## C-type yttrium oxide, F incorporated on the O sublattice neighboring Hf incorporated on the Y sublattice, charge -1, spin 1/2, on the Y site with 6 O at a mean 2.28 Å, about C1 symmetry, nucleus: Y with 5 O at 2.22 to 2.36 Å and 1 F at 2.32 Å, with the most spin
DD-PBE0 on HSE06 geometries results
remark: hardly checked against measurements for such a metal; the orbital term is left out, and may be large; the isotropic part lacks core polarization
isotropic hyperfine constant a of yttrium-89: -53.7 MHz
axial component b of the ⁸⁹Y hyperfine tensor (where A∥ = a + 2b): -3.03 MHz